| crystal | symmetry | case | functional | remark | net spin magnetic moment per cell [μB] | maximum atom-resolved spin moment [μB] |
|---|---|---|---|---|---|---|
| Al2PSb | P-4m2 | neutral Al-on-Sb antisite, 32-atom cell | DFT-PBE | doubtful: the moment doesn't fit the electron count, so bands are partly filled on this k-mesh | 1.554 | 0.112 |